First-principles data

Cs2Te3 (Immm), (100) surface, 4.4 Å film; GGA-PBEsol; E_vac − E_VBM: 3.49 eV
rhombohedral TaCa₃O₆ (R-3), neutral Ta monovacancy (site 2 of 2), 40 atoms/cell; GGA-PBEsol; D(E) averaged from about 0.4 eV below to about 0.4 eV above EF: 0.108 states/eV per atom
orthorhombic SnRuLi₂O₆ (Pnn2), (100) face, film thickness 9.8 Å; optPBE-vdW; magnetic moment: 0.14 μB per atom
hexagonal YSeF (P6₃/mmc), As-for-Se substitution, on 1 of 8 sublattice sites; HSE (remark: doubtful); total spin magnetic moment of the cell: 1 μ_B; highest spin magnetic moment among all atomic sites: 0.326 μ_B
tetragonal V₅Cs₂O₁₃ (I4mm), neutral Ne interstitial, 40 atoms/cell; SOGGA11; theoretical maximum bandgap in the neighbourhood of the Fermi energy: 2.203 eV; theoretical highest occupied to lowest unoccupied eigenvalue gap: 0.033 eV
rhombohedral Rh₃Ca₂P (R-3m), neutral Ca-on-Rh antisite defect, 24 atoms/cell; HISS; D(E) averaged from about 0.4 eV below to about 0.4 eV above EF: 0.294 states/eV per atom
Pd3In (P63/mmc), neutral In-on-Pd antisite, 24-atom cell; rVV10; D(E) averaged from about 0.4 eV below to about 0.4 eV above EF: 0.475 states/eV per atom
Rh3Sn (Pm-3m), (111) surface, 4.5 Å film; r²SCAN; E_surf: 1.50 J m⁻²
MnPtSe4 (C2/m); sX-LDA (remark: not the ground state); magnetic moment: 0.51 μB per atom
monoclinic HgCsBrCl₂ (P2₁/m); GGA-PBEsol; average volume per atom: 36.4 Å³ per atom
orthorhombic Sn₃CoMn₂ (Cmmm); PBEsol+DMFT; maximum PM-phase persistent d-shell moment: 2.420 μ_B; largest instantaneous d-shell magnetic moment: 2.869 μ_B
Mn3Fe9CoNi2 (Cm); MACE-MPA-0 (machine-learned potential); VRH shear modulus G: 54.15 GPa; VRH Young's modulus: 136.9 GPa; frequency of the highest optical mode at Γ in the computed cell: 201.1 cm^-1; ΔE_mix vs. R3m MnFe₃Ni and R3m MnFe₃Co: 5.975 meV per atom; νH: 0.264; longitudinal sound speed in the polycrystalline material: 4.484 km s⁻¹
tetragonal Al₄Ru₅Mn (P4/mmm), (110) face, film thickness 8.4 Å; DFT-LDA; magnetic moment: 0.26 μB per atom
WCr3 (Fm-3m), (110) surface, 10.3 Å film; HSE; theoretical Eg: 0.00 eV
monoclinic W₂Ta₂SSe₇ (Pm), neutral Se monovacancy (site 7 of 7), 24 atoms/cell; BEEF-vdW; D(E) averaged from about 0.4 eV below to about 0.4 eV above EF: 0.473 states/eV per atom
trigonal NbTaVC₃ (P3m1), Hf-for-vanadium substitution (site 1 of 2), x_Hf = 16.7%; r²SCAN; D(E) averaged from about 0.4 eV below to about 0.4 eV above EF: 0.404 states/eV per atom
ilmenite-type SnCaO₃, Nb-for-Sn substitution, on 1 of 8 sublattice sites; optB86b-vdW; total spin magnetic moment of the cell: 0.924 μ_B; highest spin magnetic moment among all atomic sites: 0.526 μ_B
trigonal Nb₂Ta₃TiC₃ (P3m1), neutral Nb-on-Ta antisite defect (site 3 of 3), 36-atom supercell, elemental reference states; DFT-LDA (remark: doubtful: it includes the strain energy of another functional's geometry); defect formation enthalpy ΔHf: 0.08 eV
TiTaC (P3m1), (11-20) surface, 7.6 Å film; WC; electron work function: 3.44 eV
Mn5NiS8 (I-4m2); GGA-PBEsol; unit-cell parameter a: 6.704 angstrom; c lattice constant: 9.484 angstrom
tetragonal PdRhFe (P4/nmm), (110) face, film thickness 3.8 Å; BLYP (remark: doubtful); magnetic moment: 1.33 μB per atom
monoclinic ordered Sn₀.₁₂₅Ge₀.₈₇₅ (C2/m), neutral Ge-on-Sn antisite defect, 32 atoms/cell; r²SCAN+rVV10; D(E) averaged from about 0.4 eV below to about 0.4 eV above EF: 0.034 states/eV per atom
monoclinic GaInPSb (Cm), (010) face, film thickness 6.3 Å; GGA-PBEsol; E_surf: 0.56 J m⁻²
hexagonal LuCaNaH₆ (P-6), neutral H monovacancy (10-fold site), 27 atoms/cell; r²SCAN50; theoretical highest occupied to lowest unoccupied eigenvalue gap: 3.648 eV; total spin magnetic moment of the cell: 1 μ_B; highest spin magnetic moment among all atomic sites: 0.054 μ_B
Ti2Sn2SSe7 (P3m1), neutral S-on-Se antisite (site 7 of 7), 36-atom cell, from the pure elements; DFT-LDA (remark: doubtful: it includes the strain energy of another functional's geometry); defect formation enthalpy ΔHf: -0.37 eV
tetragonal NbTa₄C₄ (I4/m); rMS-RPBEl; D(E) averaged from about 0.2 eV below to about 0.2 eV above EF: 0.334 states/eV per atom
monoclinic ReCa₃O₆ (P2₁/c), Ta-for-Re substitution, on 1 of 4 sublattice sites; GGA-PBEsol; D(E) averaged from about 0.4 eV below to about 0.4 eV above EF: 0.370 states/eV per atom; spin polarization near the Fermi level: 34.98 %; total spin magnetic moment of the cell: 1.911 μ_B; highest spin magnetic moment among all atomic sites: 0.321 μ_B
orthorhombic TiWNb₂O₈ (Cmmm); PET-OMAD-S (machine-learned potential) (remark: without LO-TO splitting); top zone-centre optical mode: 704 cm^-1
monoclinic MoTi₃N₂ (C2/m); HSE (remark: doubtful: it includes the strain energy of another functional's geometry); formation energy from the elements: -1.11 eV per atom
tetragonal IrTiO₄ (I4₁md), (110) face, film thickness 4.6 Å; r²SCAN; electron work function: 6.47 eV
rhombohedral ZnCu₂IrSc₄ (R-3m), (10-10) face, film thickness 4.0 Å; HSE; theoretical Eg: 0.00 eV
monoclinic Ca₅SrO₆ (C2/m); r²SCAN+D3(BJ)-ATM; hole eff. mass (directional harmonic avg.): 0.888 mₑ